Computed values

the study of a defect (r²SCAN, along one configuration coordinate) predicts that a N atom occupying an O lattice site ($\mathrm{N_{O}}$) in fergusonite LuNbO$_{4}$ has a defect's Huang-Rhys factor of 19.6 and a room-temperature width of the acceptor's emission band of 0.666 eV.
the study of a defect (r²SCAN+rVV10, along one configuration coordinate) predicts that O on F's site in C2S2F4 in Pbca (remark: relaxed again to a volume 10% smaller than its try's) has a defect's Huang-Rhys factor of 14.1 and a room-temperature width of the acceptor's emission band of 0.558 eV.
the study of a defect (r²SCAN, along one configuration coordinate) predicts that Si on P's site in LaP7 in P21/c has a defect's Huang-Rhys factor of 8.1 and a room-temperature width of the acceptor's emission band of 0.28 eV.
the study of a defect (r²SCAN, along one configuration coordinate) predicts that a Ge atom occupying an As lattice site ($\mathrm{Ge_{As}}$) in ordered Mg$_{0.5}$Zn$_{0.5}$SiAs$_{2}$ in I-4 has a defect's Huang-Rhys factor of 7.1 and a room-temperature width of the acceptor's emission band of 0.26 eV.
the study of a defect (r²SCAN+rVV10, along one configuration coordinate) gives a C atom occupying a N lattice site ($\mathrm{C_{N}}$) in N$_{3}$S$_{3}$F$_{3}$ in R-3 a defect's Huang-Rhys factor of 12.4 and a room-temperature width of the acceptor's emission band of 0.608 eV.
the study of a defect (r²SCAN+rVV10, along one configuration coordinate) predicts that an As atom occupying a Se lattice site ($\mathrm{As_{Se}}$) in CdZn$_{2}$Se$_{3}$ in Cc has a defect's Huang-Rhys factor of 13.8 and a room-temperature width of the acceptor's emission band of 0.30 eV.
the study of a defect (r²SCAN, along one configuration coordinate) predicts that a C atom occupying a N lattice site ($\mathrm{C_{N}}$) in MgB$_{9}$N in R-3m has a defect's Huang-Rhys factor of 4.5 and a room-temperature width of the acceptor's emission band of 0.46 eV.
the study of a defect (r²SCAN, along one configuration coordinate) gives a Si atom occupying a P lattice site ($\mathrm{Si_{P}}$) in MgP$_{2}$ in Pna2$_{1}$ a defect's Huang-Rhys factor of 6.2 and a room-temperature width of the acceptor's emission band of 0.26 eV.
the study of a defect (r²SCAN+rVV10, along one configuration coordinate) predicts that a Zn vacancy ($\mathrm{V_{Zn}}$) in ordered Hg$_{0.25}$Zn$_{0.75}$Se in Pmn2$_{1}$ has a defect's Huang-Rhys factor of 101.9.
the study of a defect (r²SCAN, along one configuration coordinate) gives a Co atom occupying an Al lattice site ($\mathrm{Co_{Al}}$) in Sr$_{12}$Al$_{14}$O$_{33}$ in I-4 a defect's Huang-Rhys factor of 32.9.
the study of a defect (r²SCAN, along one configuration coordinate) predicts that a Nb atom occupying a W lattice site ($\mathrm{Nb_{W}}$) in CsLaW$_{2}$O$_{8}$ in C2/c has a defect's Huang-Rhys factor of 16.6 and a room-temperature width of the acceptor's emission band of 0.586 eV.